Calculated properties

Calculations on zirconium incorporated on the strontium sublattice (ZrSr) (site 1 of 2) in Sr2CuGa [R3m] (1 in every 14 substituted) with rev-vdW-DF2 yield a density of states N(E) averaged over approximately EF ± 0.4 eV of 0.810 states/eV per atom.

With optPBE-vdW, we obtain for Ru substituting for Ir in TiIrPdCu [F-43m] (1 in 8) a density of states N(E) averaged over approximately EF ± 0.4 eV of 0.353 states/eV per atom.

With PBEsol, we obtain for a neutral Te vacancy (next to 3 Ba, 2 Ca and 1 Y) in Ba2CaYTe4 [P2/m] (32-atom cell) a density of states N(E) averaged over approximately EF ± 0.4 eV of 0.393 states/eV per atom.

Calculations on CaNi4O8 [R-3m] with PBEsol+SOC yield a density of states N(E) averaged over approximately EF ± 0.4 eV of 0.620 states/eV per atom, a largest local magnetic moment (spin contribution) of 1.174 Bohr magnetons and a largest single-atom μ_orb (magnitude) of 0.086 Bohr magnetons.

Calculations on hafnium incorporated on the tantalum sublattice (HfTa) in Zr3Ta2C5 [C2/m] (1 in every 6 substituted) with r²SCAN+D3(BJ)-ATM+SOC yield a density of states N(E) averaged over approximately EF ± 0.4 eV of 0.229 states/eV per atom.

With HSEsol, we obtain for a neutral zinc vacancy defect (VZn) in Rh4ZnGe2 [P4/mmm] (supercell of 28 atoms) a density of states N(E) averaged over approximately EF ± 0.4 eV of 0.331 states/eV per atom.

Calculations on phosphorus incorporated on the nitrogen sublattice (PN) in Ti4SnSiN2 [P-6m2] (1 in every 8 substituted) with vdW-DF3-opt1 yield a density of states N(E) averaged over approximately EF ± 0.4 eV of 0.618 states/eV per atom.

With HSE06, we obtain for TaMoSi [P-62m] a density of states N(E) averaged over approximately EF ± 0.4 eV of 0.273 states/eV per atom.

With r2SCAN, we obtain for a neutral Ga-on-Pt antisite in Ir3PtGa4 [P4/mmm] (32-atom cell) a density of states N(E) averaged over approximately EF ± 0.4 eV of 0.305 states/eV per atom.

Calculations on Fe3Te4 [R-3] with GAM yield a density of states N(E) averaged over approximately EF ± 0.4 eV of 0.834 states/eV per atom, a DOS spin polarization near EF of -21.15 % and a largest local magnetic moment (spin contribution) of 2.615 Bohr magnetons.

Calculations on Cd substituting for In (site 3 of 3) in In3N2P [Cmc21] (1 in 12) with HSE06 yield a density of states N(E) averaged over approximately EF ± 0.4 eV of 0.095 states/eV per atom.

Calculations on CuAl2-type Ta2Ni with HSE06 yield a density of states N(E) averaged over approximately EF ± 0.4 eV of 0.673 states/eV per atom.

With r2SCAN, we obtain for a neutral carbon vacancy defect (VC) (next to 2 Hf and 4 Ti) in Hf3Ti2C2N3 [Imm2] (supercell of 50 atoms) a density of states N(E) averaged over approximately EF ± 0.4 eV of 0.295 states/eV per atom.

With HSE06, we obtain for TiAuIn2 [P4/mmm] a density of states N(E) averaged over approximately EF ± 0.4 eV of 0.452 states/eV per atom.

Calculations on a neutral Mo-on-Al antisite in Ti3MoAl2 [P-3m1] (54-atom cell) with HISS yield a density of states N(E) averaged over approximately EF ± 0.4 eV of 0.317 states/eV per atom.

With HSE06, we obtain for skutterudite BaPt4Ge12 a density of states N(E) averaged over approximately EF ± 0.4 eV of 0.418 states/eV per atom.

With PBEsol, we obtain for ScPt9Sn2 [P4/mmm] a density of states N(E) averaged over approximately EF ± 0.4 eV of 0.464 states/eV per atom.

With OFR2, we obtain for alpha-WP2 a density of states N(E) averaged over approximately EF ± 0.4 eV of 0.321 states/eV per atom.

Calculations on a neutral B interstitial in Mg2Ni3B [R-3m] (24-atom cell) with r²SCAN+rVV10 yield a density of states N(E) averaged over approximately EF ± 0.4 eV of 0.386 states/eV per atom.

With PBEsol, we obtain for iron incorporated on the nickel sublattice (FeNi) in MnNiSn [F-43m] (1 in every 8 substituted) (remark: doubtful) a density of states N(E) averaged over approximately EF ± 0.4 eV of 0.650 states/eV per atom, a DOS spin polarization near EF of 23.41 %, a net μ_spin per cell of 22.97 Bohr magnetons and a largest local magnetic moment (spin contribution) of 3.285 Bohr magnetons.

Calculations on molybdenum incorporated on the titanium sublattice (MoTi) (site 4 of 4) in ordered Hf0.125Ti0.875N [C2/m] (1 in every 21 substituted) with HSE06 (remark: doubtful: the cells may differ in a second way, such as a distortion that only some of them made, so their differences needn't come from the stated change) yield a density of states N(E) averaged over approximately EF ± 0.4 eV of 0.289 states/eV per atom.

Calculations on ruthenium incorporated on the cobalt sublattice (RuCo) (next to 8 Co) in Fe3Co5 [R-3m] (1 in every 20 substituted) with PBEsol yield a density of states N(E) averaged over approximately EF ± 0.4 eV of 0.981 states/eV per atom, a DOS spin polarization near EF of -61.26 %, a net μ_spin per cell of 66.11 Bohr magnetons and a largest local magnetic moment (spin contribution) of 2.750 Bohr magnetons.

Calculations on Zr2PtPd [Pmn21] with PBEsol yield a density of states N(E) averaged over approximately EF ± 0.4 eV of 0.792 states/eV per atom, a Voigt–Reuss–Hill shear modulus of 44.01 GPa, a Hill Young's modulus EH of 121.2 GPa, a Poisson's ratio (Hill) of 0.377, a vL (polycrystal) of 4.543 km/s and a transverse sound velocity vt of the polycrystalline aggregate of 2.017 km/s.

Calculations on V2WSi5Ge [C2] with LDA yield a density of states N(E) averaged over approximately EF ± 0.4 eV of 0.416 states/eV per atom.

Calculations on tantalum incorporated on the molybdenum sublattice (TaMo) in MoPd6Al [P4/mmm] (1 in every 4 substituted) with PBEsol yield a density of states N(E) averaged over approximately EF ± 0.4 eV of 0.591 states/eV per atom, a DOS spin polarization near EF of 16.36 %, a net μ_spin per cell of 2.238 Bohr magnetons and a largest local magnetic moment (spin contribution) of 0.676 Bohr magnetons.

Calculations on Hf6In2N [P-3m1] with mBEEF yield a density of states N(E) averaged over approximately EF ± 0.4 eV of 0.816 states/eV per atom.

With r²SCAN+SOC, we obtain for Ba8Sb5Te [I-4] a density of states N(E) averaged over approximately EF ± 0.4 eV of 0.655 states/eV per atom.

With r2SCAN, we obtain for a La3Pd(110) slab [Cmcm] (7.3 Å thick film) a density of states N(E) averaged over approximately EF ± 0.4 eV of 1.399 states/eV per atom.

Calculations on ordered Hf0.25Zr0.75Bi [Pmmn] with r²SCAN+SOC yield a density of states N(E) averaged over approximately EF ± 0.4 eV of 0.567 states/eV per atom.

Calculations on L12 TaRh3 with r2SCAN yield a density of states N(E) averaged over approximately EF ± 0.4 eV of 0.556 states/eV per atom.

Calculations on Nb substituting for Fe (next to 4 Al and 4 Fe) in Fe3Al [Fm-3m] (1 in 24) with TM yield a density of states N(E) averaged over approximately EF ± 0.4 eV of 0.936 states/eV per atom, a DOS spin polarization near EF of -31.24 %, a net μ_spin per cell of 44.97 Bohr magnetons and a largest local magnetic moment (spin contribution) of 2.325 Bohr magnetons.

Calculations on Co7Cu2Ag [Amm2] with r2SCAN yield a density of states N(E) averaged over approximately EF ± 0.4 eV of 0.764 states/eV per atom, a DOS spin polarization near EF of -65.87 %, a largest local magnetic moment (spin contribution) of 1.913 Bohr magnetons and a ΔE_mix vs. Amm2 Co7Ag3 and Amm2 Co7Cu3 of 10.55 meV atom⁻¹.